Calculated properties

1. HfZrO2 (P321): HSE06 ZrO–HfO mixing energy (P$\bar{6}$2m endmembers as reference) 0.279 meV per atom